First-principles data

Crystal & System & Functional & Remark & Result \\
\hline
Cu(111) with adsorbed B$_2$H$_6$ and no other surface species or termination layer & adsorbed as the whole molecule, 1.14 per square nanometre & r2SCAN+rVV10 & - & shortest bond from adsorbate H to surface Cu 1.87 Å; largest change in B-H bond length on adsorption 0.033 Å \\
PtCl2(CO)2 adspecies on the Si-terminated (011) surface of PtSi (cell axes b < a < c) & - & r2SCAN+rVV10//rev-vdW-DF2 & the same calculation in rev-vdW-DF2 missed its lab check; a pose with a barely broken bond is lower; some starts fell apart, so it may be short-lived & adsorption energy (negative if bound) -2.07 eV; formation energy (against Pt(s), CH4(g), H2O(g), HCl(g) and H2(g)) 2.90 eV \\
HfSiO$_4$ film on Si(001) & interface 1, the upper (001) face of Si against HfSiO4 & HISS & one small model of the interface; the same calculation in HSE06 missed its lab check & valence band offset (VBM of Si less that of amorphous HfSiO4) 3.16 eV; conduction band offset (CBM of amorphous HfSiO4 less that of Si) 2.17 eV \\
B1 MgO & B$_{\mathrm{i}}$ center & DD-RSH-CAM & a lower state may be missing; a charge may not be stable; this method missed its lab check & lowest stable charge -3 e \\